Relaxed structures from a DFT study of the gas-phase ligand exchange In(CH3)3 + Si(CH3)3(N(CH3)2) → In(N(CH3)2)(CH3)2 + Si(CH3)4

They can include metastable forms and fragments. Learned potentials proposed many of the starting structures.

The reactants' complex (8 C, 24 H, 1 In, 1 N and 1 Si atoms, singlet), relaxed in ωB97X-D3(BJ):
35
pbc="F F F"
In 0.426 -1.837 0.278
C -1.464 -2.674 -0.383
H -1.548 -3.704 0.005
H -2.345 -2.121 -0.028
H -1.515 -2.738 -1.482
C 0.748 -1.432 2.387
H 0.851 -2.399 2.908
H -0.078 -0.888 2.87
H 1.681 -0.873 2.561
C 2.162 -2.535 -0.829
H 2.27 -3.621 -0.67
H 2.065 -2.38 -1.917
H 3.1 -2.06 -0.498
C 1.715 0.792 -0.873
H 2.223 0.816 0.1
H 1.78 1.795 -1.335
H 2.25 0.08 -1.516
N 0.318 0.357 -0.703
C -0.298 0.109 -2.018
H 0.207 -0.734 -2.517
H -1.356 -0.16 -1.895
H -0.228 0.994 -2.674
Si -0.644 1.497 0.287
C -2.193 0.653 0.878
H -2.798 1.382 1.441
H -2.809 0.281 0.046
H -1.97 -0.193 1.544
C 0.396 2.088 1.714
H 0.82 1.256 2.291
H 1.215 2.744 1.381
H -0.243 2.676 2.393
C -1.107 2.966 -0.778
H -1.817 2.697 -1.575
H -1.589 3.734 -0.151
H -0.225 3.431 -1.246
